First-principles data

formula; space group; functional; remark; energy of mixing from KYS2 and KYSe2 in the P-3m1 structure [meV/atom]
K1 S1 Se1 Y1; C2/m, #12; r2SCAN+D3(BJ); doubtful: it includes the strain energy of another functional's geometry; 5.979